First-principles data

* anatase titanium(IV) oxide (space group I4₁/amd), complex of substitutional fluorine on the oxygen site and substitutional aluminum on the titanium site, charge +1, spin 1/2, about C1 symmetry, nucleus: F with 1 Al at 1.90 Å and 2 Ti at 2.12 to 2.29 Å, part of the defect, 2.6 Å from the atom with the most spin: r2SCAN on HSE06 geometries (remark: a lower, rearranged state exists; in a test radical the isotropic part was over 25% off the all-electron value) isotropic ¹⁹F hyperfine coupling a 26.9 MHz, axial ¹⁹F hyperfine coupling b (A∥ = a + 2b) 26.5 MHz
* 4H-carborundum, complex of a fluorine interstitial defect and substitutional vanadium on the silicon site, 4H polytype, charge +1, spin 1/2, on the quasi-cubic site of Si, about C1 symmetry, nucleus: F with 1 C at 1.44 Å and 1 V at 1.85 Å, part of the defect, 1.85 Å from the atom with the most spin: r2SCAN on HSE06 geometries (remark: in a test radical the isotropic part was over 25% off the all-electron value) isotropic ¹⁹F hyperfine coupling a 38.9 MHz, axial ¹⁹F hyperfine coupling b (A∥ = a + 2b) 11.2 MHz
* α-Al2O3 (space group R-3c), F on O's site next to Hf on Al's site, charge -1, spin 1/2, about C1 symmetry, nucleus: F with 1 Al at 1.76 Å and 1 Hf at 2.11 Å, part of the defect, 2.11 Å from the atom with the most spin: r2SCAN on HSE06 geometries (remark: in a test radical the isotropic part was over 25% off the all-electron value) isotropic ¹⁹F hyperfine coupling a 118 MHz, axial ¹⁹F hyperfine coupling b (A∥ = a + 2b) 61.8 MHz
* ferroelectric orthorhombic hafnium(IV) oxide, complex of substitutional zirconium on the hafnium site and substitutional fluorine on the oxygen site, charge 0, spin 1/2, on the O site with 3 Hf at a mean 2.10 Å, about C1 symmetry, nucleus: F with 1 Zr at 2.21 Å, 2 Hf at 2.24 to 2.26 Å and 1 O at 2.45 Å, part of the defect, 2.21 Å from the atom with the most spin: DD-PBE0 on HSE06 geometries (remark: the electron may be partly the host's own) isotropic ¹⁹F hyperfine coupling a -3.46 MHz, axial ¹⁹F hyperfine coupling b (A∥ = a + 2b) 8.60 MHz, net spin on the atom (in its Voronoi cell) 0.019 electrons
* cubic Y2O3 (space group Ia-3), F on O's site next to a vacancy of Y, charge -1, spin 1/2, on the Y site with 6 O at a mean 2.28 Å, about C1 symmetry, nucleus: F with 3 Y at 2.26 to 2.41 Å, part of the defect, 5.05 Å from the atom with the most spin: DD-PBE0 on HSE06 geometries (remark: this charge is never the stable one) isotropic ¹⁹F hyperfine coupling a 0.02 MHz, axial ¹⁹F hyperfine coupling b (A∥ = a + 2b) 0.56 MHz, net spin on the atom (in its Voronoi cell) 0.000 electrons